crystal	case	method	remark	specific resistance for spin-up electrons [fΩ m²]	spin-down areal resistance [fΩ m²]
Mn_Si at the Σ9 (221)[11̄0] STGB in fluorite-type CoSi₂	solute coverage 2.36 atoms/nm²	r2SCAN + Landauer transport	this method missed its lab check on pure metals' clean boundaries; what a magnetic solute adds depends strongly on the functional; may not be converged	6.36	6.60